Q: What does PBEsol give for tetragonal HfSn3O8 (space group #115) (uniaxially strained by -1.5% along [001])?
A: The εs is 10.3.

Task: estimate the r2SCAN result for Ca2ScIO6 (space group R3).
Answer: average electron effective mass 1.36 m0

Q: What does WC give for hexagonal Pt3In (space group #194)?
A: The computed E_gap is 0.00 eV.
As measured, Pt3In (Cu3Au type, Pm-3m) has a band gap of 0 eV (a metal, no gap).

Task: estimate the optPBE-vdW result for rhombohedral Ta2V2C3 (space group #160).
Answer: cell volume per atom 11.3 Å³/atom

Task: estimate the HSE06 result for rhombohedral ordered In0.6Al0.4As0.2Sb0.8 (space group #160).
Answer: computed smallest direct gap 0.341 eV and directionally averaged hole effective mass (harmonic mean) 0.102 m0

Task: estimate the PET-OMAD-S (machine-learned potential) result for Y3MgPt4Sb4 (space group P-43m).
Answer: cell volume per atom 22.6 Å³/atom

Task: estimate the LAK result for cubic NbCo4Al (space group #216) (uniaxially strained by +1.5% along [001]).
Answer: computed E_gap 0.00 eV

Q: What does r2SCAN give for monoclinic Mg3Ta2NbN6 (space group #12)?
A: The mass per unit volume is 8.142 g/cm³, the ⟨dNN⟩ is 2.163 Å, the a-axis lattice constant is 5.282 Å, the length of lattice vector b is 9.147 Å, the c-axis lattice parameter is 5.457 Å and the cell angle beta (conventional cell) is 108.8 °.